compound	symmetry	system	functional	remark	result
HfFe$_2$Ni$_3$	#44	-	HSE12s	doubtful: the cell isn't fully relaxed	mean density of states in a window of roughly ±0.4 eV centred on E$_F$ 0.304 states/eV per atom; spin polarization near E$_F$ 8.78 %; maximum local spin moment 3.326 μB; formation energy referenced to the F-43m phases of HfFe$_5$ and HfNi$_5$ -82.57 meV atom⁻¹
Ba$_2$Mg$_2$Ga	#15	neutral Ga antisite on the Mg site (Ga$_{\mathrm{Mg}}$), 40-atom cell	LDA	-	mean density of states in a window of roughly ±0.4 eV centred on E$_F$ 0.726 states/eV per atom
Cu$_3$BiSe$_4$	#121	W dopant on a Bi site (W$_{\mathrm{Bi}}$), 1 in 4	r2SCAN	-	substitutional energy 0.42 eV
SrWO$_4$	#15	Zr dopant on a Sr site (Zr$_{\mathrm{Sr}}$), 1 in 4	PBEsol+SOC	doubtful: the moment doesn't fit the electron count, so bands are partly filled on this k-mesh	total magnetization of the cell 0.885 μB; maximum local spin moment 0.527 μB; magnitude of the largest atomic orbital magnetic moment 0.102 μB
Ag$_4$CuIn	#8	-	PBEsol	-	mean density of states in a window of roughly ±0.4 eV centred on E$_F$ 0.280 states/eV per atom
Cs2PtP2	C2/c	C substituting for P, 1 in 12	r2SCAN	-	total magnetization of the cell 0.999 μB; maximum local spin moment 0.168 μB
MgCd3ZnS3Se2	Cm	-	LDA	doubtful: it includes the strain energy of another functional's geometry	formation energy referenced to the Cm phases of Cd$_4$ZnS$_3$Se$_2$ and Mg$_4$ZnS$_3$Se$_2$ 7.984 meV atom⁻¹
Pd4GeSe8	R-3m	neutral H interstitial, 26-atom cell, from the pure elements	HSE06	doubtful: it includes the strain energy of another functional's geometry	defect formation enthalpy ΔH$_f$ 0.26 eV
Pd$_2$AuZn$_6$	#189	-	PBEsol	-	calculated energy band gap 0.00 eV
Ti$_3$Se	#223	-	SG4	-	calculated energy band gap 0.00 eV
(0 1 0) CoCu$_2$Al surface	#12	6.7 Å film	PBEsol	-	work function Φ 4.10 eV
Ba$_3$Ag$_8$	#71	Pd dopant on an Ag site (Pd$_{\mathrm{Ag}}$) (site 1 of 4), 1 in 24	optPBE-vdW	-	mean density of states in a window of roughly ±0.4 eV centred on E$_F$ 0.394 states/eV per atom